DFT results

Compound	System	Functional	Remark	Mean effective co-ordination number of magnesium	Mean distance from Mg to its bonded neighbours [Å]	⟨q_Bader⟩ of Mg [e]	Minimum distance between Mg and the oxygen vacancy [Å]	Mean change of the bond vectors well away from the dopants [Å]
free-standing (-111) slab of monoclinic (P21/c) Hf0.5Zr0.5O2 with 6 cation layers	alternate hafnium and zirconium planes, bare faces, 1 magnesium in place of hafnium and 1 oxygen vacancy per 44 Å² cell, dopants in the first cation layer from the surface	r2SCAN+rVV10	not checked against measurements	3.9	2.034	1.70	2.35	0.01